DFT results

RPBE on r2SCAN geometries run on Bi-for-Zr substitution in amorphous Ru50Zr50, mean over sites (remark: not checked against measurements; a learned potential made the glass; only 1 site gave a value; sites were chosen for an easy hop of the host's atom) finished: attractive interaction energy with a neighbouring Zr vacancy (negative if repulsive) = 0.31 eV, barrier to jump into a neighbouring Zr vacancy = 0.23 eV